r²SCAN+rVV10//rev-vdW-DF2 run on reaction MoO2(acac)2* + O* → MoO2(CH3C(O)CC(CH3)O)(acac)* + OH* on Mo(110) precovered with 4.6 O per nm², 1.75 nm² cell, acac: acetylacetonate (remark: the same calculation in rev-vdW-DF2 missed its lab check on clean surfaces' barriers) finished: transition-state energy relative to the separately adsorbed reactants = 1.35 eV
r²SCAN+rVV10//rev-vdW-DF2 run on surface reaction of acac ligands with adsorbed N2H4 to adsorbed Hacac and NH2NH on Rh(100), Hacac: acetylacetone (enol), acac: acetylacetonate (remark: the same calculation in rev-vdW-DF2 missed its lab check; a lower minimum lies just before the saddle) finished: transition-state energy relative to the separately adsorbed reactants = 0.42 eV